First-principles data

cubic titanium trialuminide, +1% uniaxial strain along [110], other dimensions held / vdW-DF3-opt1 / lowest optical phonon at the zone centre (negative if imaginary) 249.6 cm⁻¹